Simulation summary

Formula & Space group & System & Theory & Result \\
\hline
tetragonal SbB4N5 & #82 & - & SevenNet-l3i5 (machine-learned potential) & mean atomic volume 7.5 Å³ per atom \\
monoclinic Sc6Mn3AlGa2C3 & #12 & uniaxial strain ∥ [100]: -2.4% & DFT (PBEsol) & mean atomic volume 14.6 Å³ per atom \\
orthorhombic Y3Ni4Sn4 & #71 & - & DFT (PBEsol) & formation energy per atom -0.62 eV per atom \\
tetragonal MgZr2ScRu2 & #123 & - & DFT (PBEsol) & electronic DOS in a window of about ±0.4 eV centered on the Fermi energy 0.641 states/eV per atom; relative energy E_rel (reference: I4mm ordering) 12.39 meV/atom \\
Pb3YTe4 & Cmmm & - & HSEsol & electronic DOS in a window of about ±0.2 eV centered on the Fermi energy 0.430 states/eV per atom \\
La5CoSn & P4/mmm & - & PBEsol+DMFT & calculated energy gap 0.00 eV \\
tetragonal SrCuMnGe2 & #119 & uniaxial strain ∥ [001]: +2% & DFT (PBEsol) & average lateral strain -0.621 % \\
Cd2Hg3S5 & R3m & +1.2% uniaxial strain along [1-100] & r2SCAN meta-GGA & E_strained − E_unstrained 0.487 meV/atom; uniaxial stress (tension positive) 0.553 GPa \\